Within ωB97X-D3(BJ), the oxidative addition Pt(CH3)2(g) + HF(g) → PtH(CH3)2F(g) is found to have a F-H distance (broken bond, in the product) of 3.35 Å, a F-H Mayer bond order (broken bond, in the product) of 0.05, a Pt-F distance (new bond in the product) of 1.97 Å, a Pt-F Mayer bond order (new bond in the product) of 0.60, a Pt-H distance (new bond in the product) of 1.52 Å and a Pt-H Mayer bond order (new bond in the product) of 0.85.
the reactant-side complex (gas-phase oxidative addition, Ru(CO)3 + HF → RuHF(CO)3) (singlet) was studied in ωB97X-D3(BJ), where its F-H distance (bond that the reaction breaks) equals 0.94 Å, its F-H Mayer bond order (bond that the reaction breaks) equals 0.92, its Ru-F distance (bond that the reaction forms) equals 2.31 Å, its Ru-F Mayer bond order (bond that the reaction forms) equals 0.15, its Ru-H distance (bond that the reaction forms) equals 2.71 Å and its Ru-H Mayer bond order (bond that the reaction forms) equals 0.00.